DFT results

When CrYS3 (#62) is calculated with r²SCAN shifted to the HSE06 gap, the calculated absorption onset relative to the band gap is 0.17 eV, the direct absorption edge (α = 10 μm⁻¹) is 1.70 eV, the direct optical absorption coefficient α at λ = 589 nm is 11 per μm and the ideal PCE at 0.5 μm absorber thickness (direct transitions only) is 28.5 %.